Calculated properties

RPBE//rev-vdW-DF2 gives the reaction Co(iPr-amd)2(g) + 9/5 SiH(CH3)3(g) → Co(s) + 9/5 Si(CH3)3(N(C(CH3)(NCH(CH3)2))(CH(CH3)2))(g) + 2/5 HCN(g) + 6/5 CH4(g) (iPr-amd: N,N'-diisopropylacetamidinate) (remark: this method missed its lab check, putting depositions too far uphill) an electronic contribution to the reaction energy of -1.55 eV, a free energy of reaction, ΔGr, at 200 °C and a partial pressure of 1 bar for each gas of -1.81 eV, a free energy of reaction, ΔGr, at 300 °C and a partial pressure of 1 bar for each gas of -1.88 eV and a free energy of reaction, ΔGr, at 400 °C and a partial pressure of 1 bar for each gas of -1.95 eV.
HSE06 ΔSCF on r2SCAN+rVV10 geometries gives a surface N atom (bonded to 2 Si, and to C of the adsorbate; 0.2 Å below the adsorbate-free surface's top heavy atom) beside intact adsorbed HCOOH on clean β-Si3N4(0001) surface (adsorbed at a surface density of 0.67 × 10¹⁴ per cm²) (remark: its lab check passed, but had no case like this; the surface is metastable, as it has a lower form; at best metastable, as a reacted form is lower) a N 1s core-level binding energy (CLBE, from the surface's pre-adsorption vacuum level, aligned to one measured peak) of 403.99 eV and a N 1s relative binding energy (substrate line set to zero) of 1.33 eV.
dielectric-dependent r2SCAN hybrid on r2SCAN geometries gives Cd-site Al at a perfect (undissociated) screw dislocation in CdTe (cadmium telluride) (space group F-43m, No. 216) (Burgers vector 1/2⟨110⟩, line along ⟨110⟩, core structure: shuffle set, in the middle of a six-membered ring, one defect per 18.5 Å of line) (remark: the same calculation in r2SCAN missed its lab check in Si) a dislocation binding energy of the defect with charge +1, positive if attractive of 0.09 eV.
DFT (r2SCAN) predicts that an In atom (bonded to 6 O; 3.94 Å from the defect) at interstitial H (charge +1; as a hydroxyl; nearest metals Zn at 2.3 Å, Ga at 2.5 Å, In at 2.6 Å, In at 3.4 Å and In at 3.4 Å) in amorphous multicomponent oxide with In, Ga and Zn cations in a mole ratio of 4:1:1 (remark: such values missed their lab check, which had only other elements; a learned potential made the glass; includes a lasting rearrangement of the glass) has a ¹¹⁵In NQCC (C_Q) of -231 MHz and an asymmetry parameter η of the electric field gradient tensor of 0.66.
DFT-PBEsol predicts that the band of the C-H stretch of CH2 bonded to C and N (the highest in wavenumber of 4 such; one mode per cell) at the reacting site after the step Si-H* + Hf(NEt2)4 → Si-Hf(NEt2)3* + HNEt2 on Si(100)-(2×1) with the dangling bond of each dimer atom saturated by H (A_cell = 1.2 nm²) (remark: not checked against measurements; the product may have lower forms) has an infrared band strength per cell for out-of-plane polarisation of 2.2 km/mol.
DFT (r2SCAN) predicts that O_i in NbB2 (niobium diboride) (space group P6/mmm, No. 191) (ground-state configuration, O adjacent to 2 B) (remark: the real crystal is probably full of vacancies, unlike this ideal one) has a partial charge on oxygen from Bader analysis of -1.70 e and an O Bader volume of 8.3 Å3.
PBEsol on HSE06 geometries gives the Na_i-N_O associate in α-quartz silicon dioxide (space group P3_221, No. 154) (charge -1, spin 1/2, about C1 symmetry, nucleus: O with 2 Si at 1.60 to 1.66 Å, 1.66 Å from the atom with the most spin) (remark: this charge is never the stable one) an isotropic ¹⁷O hyperfine constant A_iso of -33.8 MHz, an A_dip(¹⁷O) (A∥ = A_iso + 2A_dip) of -3.87 MHz, an eQV_zz/h at the ¹⁷O nucleus of -5.15 MHz and a net spin within the atom's Voronoi cell of 0.033 electrons.
RPBE gives a single Pd adatom on a pseudomorphic Pd bilayer on the W(110) surface (remark: not checked against measurements; the added element's arrangement is assumed) a ΔE_hop, easy direction of 0.394 eV and an energy barrier for the exchange mechanism with a surface atom of 1.007 eV.
DFT-PBEsol predicts that (Bi, Sc) co-substituted perovskite CaTiO3 (2 Bi on Ca sites and 2 Sc on Ti sites per 8 formula units) (single SQS, zero stress, space group P1, pseudocubic axes with a ≤ b ≤ c) (remark: the same calculation in PBEsol on the r2SCAN+rVV10 structure missed its lab check) has a clamped-ion permittivity ε∞,a of 5.93, a high-frequency dielectric constant along b of 6.05 and a high-frequency dielectric constant along c of 5.96.
r2SCAN on HSE06 geometries predicts that F on O's site next to Y on Zr's site in monoclinic ZrO2 (space group P21/c) (charge -1, spin 1/2, on the O site with 3 Zr at a mean 2.09 Å, about C1 symmetry, nucleus: Zr with 6 O at 2.09 to 2.30 Å and 1 F at 2.18 Å, with the most spin) (remark: hardly checked against measurements for such a metal; much of the isotropic part may be the PAW potential's error; the isotropic part is numerically unsure by about 3 MHz; the orbital term is left out, and may be large; the isotropic part lacks core polarization; in a test radical the isotropic part was over 25% off the all-electron value) has an isotropic hyperfine parameter a for zirconium-91 of 44.4 MHz.
hybrid DFT (HSE06) predicts that the Zr_Y-F_O associate in cubic yttria (charge -1, spin 1/2, on the Y site with 6 O at a mean 2.28 Å, about C1 symmetry, nucleus: O with 4 Y at 2.23 to 2.28 Å, 4.06 Å from the atom with the most spin) has an isotropic ¹⁷O hyperfine constant A_iso of -14.2 MHz, an A_dip(¹⁷O) (A∥ = A_iso + 2A_dip) of -3.30 MHz, an eQV_zz/h at the ¹⁷O nucleus of -0.83 MHz, a ηQ of 0.76, a net spin within the atom's Voronoi cell of 0.061 electrons and an atomic s spin population ρs (PAW sphere) of 0.002 electrons.
transition-state theory with Eckart tunneling on PBE0-D3(BJ)//ωB97X-D3(BJ) predicts that gas-phase abstraction from SiH2Cl2 by GeH3 to form SiH2Cl and GeH3Cl has a log₁₀ of the rate coefficient in cm³ molecule⁻¹ s⁻¹ at 100 °C in the high-pressure limit of -24.3, a log₁₀ of the rate coefficient in cm³ molecule⁻¹ s⁻¹ at 200 °C in the high-pressure limit of -22.0, a log₁₀ of the rate coefficient in cm³ molecule⁻¹ s⁻¹ at 300 °C in the high-pressure limit of -20.4 and a log₁₀ of the rate coefficient in cm³ molecule⁻¹ s⁻¹ at 400 °C in the high-pressure limit of -19.3.
HSE06 on r2SCAN geometries predicts that a Ga atom (neighbours O at 1.79, 1.83, 1.89 and 1.99 Å; nearest metal Zn at 2.76 Å; 2.69 Å from the defect) at an O vacancy (charge +2; the missing O was bonded to 2 Ga and 1 Zn; nearest metals Ga at 1.8 Å, Zn at 2.5 Å, Ga at 2.6 Å, Ga at 2.7 Å and Ga at 3.4 Å) in amorphous GaZnO_x (Ga/Zn = 1/1) (remark: such values missed their lab check; a learned potential made the glass; includes a lasting rearrangement of the glass) has a ⁷¹Ga quadrupole coupling constant (C_Q) of -18.0 MHz and an asymmetry parameter η of the electric field gradient tensor of 0.46.
hybrid DFT (HSE06) predicts that an interstitial O atom near the interface of SiO2 with GaN(1-100) (0.5 Å from interface 1 in a-SiO2, bonded to 2 Si for q = 0 and to 2 Si for q = -2) (remark: one site in one model; the defect moves or rebonds away from this site; not converged with the cell's size; this method missed its lab check) has an effective correlation energy U_eff at charge state -1 of -0.88 eV.
HSE06 ΔSCF on r2SCAN+rVV10 geometries predicts that an N atom (bonded to 2 H and C, and to Ti of the surface) of intact adsorbed aniline on OH-terminated anatase TiO2(001) (4.7 terminal OH nm⁻²) (adsorbed at a surface density of 0.78 × 10¹⁴ per cm²) (remark: the real surface's full reconstruction is left out) has a N 1s core-level binding energy (CLBE, from the surface's pre-adsorption vacuum level, aligned to one measured peak) of 405.75 eV.
DFT (LDA) predicts that zinc blende GaN co-doped with 6.25% Zn and 2.08% W on the cation sites (relaxed lattice parameters and positions (zero stress), one Ga44Zn3WN48 SQS, no configurational averaging) (remark: not checked against measurements) has a ΔE vs. wurtzite (B4) of -0.2 meV per formula unit.
PBEsol on HSE06 geometries predicts that Si on Hf's site next to Ti on Hf's site in monoclinic HfO2 (space group P21/c) (charge -1, spin 1/2, about C1 symmetry, nucleus: Ti with 7 O at 2.01 to 2.33 Å and 1 Si at 2.83 Å, part of the defect and with the most spin) (remark: not checked against measurements) has a ⁴⁷Ti quadrupolar coupling constant of -42.9 MHz.
DFT (r2SCAN) predicts that H segregated to the coincidence interface between W(001) and TiN(001) (interfacial solute density of one atom per 0.80 nm², 8:9 surface cells in coincidence at 45°, TiN side strained by -0.2% and -0.2%) (remark: not checked against measurements; an idealized interface, with no sites tried inside the TiN) has a segregation energy from interstitial solution in bulk tungsten to the energetically most favourable site (negative if bound) of -1.22 eV.
r2SCAN+rVV10 gives C diffusion along the coherent interface of Cu(111) with two sheets of h-BN (1:1 coincidence cell, rotation angle 0°, BN strained by 0.7% and 0.7%) (remark: the same calculation in r2SCAN missed its lab check; an idealized interface) an Ea along [-101], with any defect formation energy included of 0.31 eV, an Ea along [1-21], with any defect formation energy included of 0.31 eV, an activation energy in the easiest direction minus the bulk value of -0.88 eV and a lowest grain-boundary diffusion activation energy relative to bulk, including the segregation energy of -1.14 eV.
DFT (r2SCAN) gives the Zn_Ga-W_In associate in InGaZnO4 (IGZO) (space group P2/m, No. 10) (ordered-cation cell, In site, coordination number 6 (O), d_avg = 2.19 Å, M = 1 μB (q = +1), M = 2 μB (q = 0), metastable at q = +1) (remark: one charge would lose its carrier to a band; such values missed their lab check) a lattice relaxation energy in charge state +1, starting from the relaxed structure of charge state 0 of 0.80 eV, a mean number of phonons emitted (Huang–Rhys factor) on relaxing in charge state +1 from the charge 0 geometry of 17, a ħΩ (charge +1, +1/0 configuration coordinate) of 40 meV, a ħΩ (charge 0, +1/0 configuration coordinate) of 38 meV and a FWHM at 0 K of the luminescence from hole capture by a centre of charge 0 of 0.47 eV.
HSE06 ΔSCF on r2SCAN geometries gives an O atom (of a hydroxyl; neighbours In at 2.10 Å (which has 6 O), Zn at 2.11 Å (4 O), Zn at 2.43 Å (5 O); H at 0.968 Å; 0.97 Å from the defect) at interstitial H (charge +1; as a hydroxyl; nearest metals Zn at 2.5 Å, In at 2.6 Å, Zn at 2.6 Å, Zn at 2.6 Å and In at 3.0 Å) in amorphous InZnO_x (In/Zn = 1/2) (remark: a learned potential made the glass; includes a lasting rearrangement of the glass; without the cell's charged background, about 0.2 eV higher per unit of positive charge) an O 1s core-level binding energy shift relative to the O average in the defect-free film of 1.38 eV.
ωB97M-V/C-PCM//B3LYP-D4 gives rupture of the Si–O bond of Si(OSiH3)3-OH (a molecular model of SiO2) on water attack assisted by 1,2-diaminoethane in aqueous medium (3 extra explicit H2O, [etchant] = 1 M, associative pathway) (remark: this method missed its lab check; the change with temperature is unreliable) a per-bond log10 TST rate (rate in s⁻¹) for 1 M etchant at T = 80 °C of 4.5.
RPBE//rev-vdW-DF2 gives the reaction Ti(N(CH3)2)Cp(NH)* + H* → TiCp(NH)* + HN(CH3)2* on N/Ti-terminated TiN(100) (remark: this method puts whole depositions too far uphill) a reaction energy at infinite separation of the adsorbed species of 0.25 eV.
hybrid DFT (HSE06) gives Y on Hf's site next to Y on Hf's site in HfSiO4 (space group I41/amd) (charge 0, spin 1, about C2h symmetry, nucleus: O with 1 Si at 1.61 Å, 1 Y at 2.20 Å and 1 Hf at 2.23 Å, 2.91 Å from the atom with the most spin, mean of 4 alike) (remark: the sign means little, as η is near 1) an eQV_zz/h at the ¹⁷O nucleus of 2.41 MHz and a ηQ of 0.94.
r2SCAN on HSE06 geometries gives the H_i-Si_La associate in hexagonal lanthana (charge +1, spin 1/2, about C1 symmetry, nucleus: La with 7 O at 2.32 to 2.86 Å, 3.79 Å from the atom with the most spin) (remark: this charge is never the stable one; probably depends on the cell's size) a net spin within the atom's Voronoi cell of 0.119 electrons.
DFT (r2SCAN) predicts that the N_i-Fe_Ga associate in α-gallium(III) nitride (μ_tot(q = 0) = 4 μB, μ_tot(q = -1) = 3 μB) (remark: such values missed their lab check) has a FWHM at 0 K of the luminescence from hole capture by a centre of charge -1 of 0.29 eV.
DFT (r2SCAN) gives an As dangling bond (backed by one As, one Ga and one In) near the interface of Al2O3 on As-terminated In0.5Ga0.5As(001) (1.4 Å into the In0.5Ga0.5As from interface 2, the lower As-terminated (001) face of In0.5Ga0.5As against Al2O3, total charge -1, reaction: As-H → H in one of that atom's back bonds) (remark: one path at one site in one model; an end point may not be fully relaxed; not checked against measurements) an energy of the final state relative to the neutral passivated site alone and an electron at the conduction edge of In0.5Ga0.5As of 1.2 eV.
RPBE gives TaSi2 (tantalum disilicide) (space group P6_222, No. 180) (C40 structure, uniaxial tension along [10-10], all other stress components relaxed) a σ_true (tension, ε = 1%) of 3.04 GPa, a σ_true (tension, ε = 2.5%) of 7.12 GPa, a σ_true (tension, ε = 5%) of 12.8 GPa, a σ_true (tension, ε = 7.5%) of 17.0 GPa, a σ_true (tension, ε = 10%) of 20.0 GPa and a σ_true (tension, ε = 12.5%) of 21.9 GPa.
DFT (r2SCAN) gives an O atom (bonded to 1 In, 1 Ga and 1 Zn at 1.85 to 2.13 Å) in amorphous multicomponent oxide with In, Ga and Zn cations in a mole ratio of 2:1:3 (quenched structure 7, no defects) (remark: such values missed their lab check; a learned potential made the glass) a nuclear quadrupole coupling constant C_Q of ¹⁷O of 5.33 MHz and an asymmetry parameter η of the electric field gradient tensor of 0.28.
ωB97X-D3(BJ) gives the transition state of the gas-phase reaction Ru(C2H5)Cp(CO)2 + Si(NH2)(OSiH3)3 → Ru(NHSi(OSiH3)3)Cp(CO)2 + C2H6 (singlet path, step 2 of 3; second reactant: a molecular model of an amino group on oxide; surface modeled: silicon oxynitride) a H-C bond distance (bond that forms during the reaction) of 1.10 Å and a MBO of the H–C bond that forms in the reaction of 0.96.
LDA on PBEsol geometries predicts that amorphous Ir35Ta65 (melt-quenched) (remark: not fully relaxed; a learned potential made the glass) has a Fermi-level density of states of 0.77 states/(eV atom).
ωB97X-D3(BJ) predicts that the gas-phase protolysis Co(EtCp)2 + HI → Co(EtCp)I + EtCpH (EtCpH: 1-ethylcyclopentadiene) has a transition-state entropy at 298 K and 1 bar (relative to the separated reactants, doublet path, step 1 of 2) of -153.6 J/(mol K) and a zero-point contribution to the transition-state enthalpy (relative to the separated reactants, doublet path, step 1 of 2) of 3.4 kJ/mol.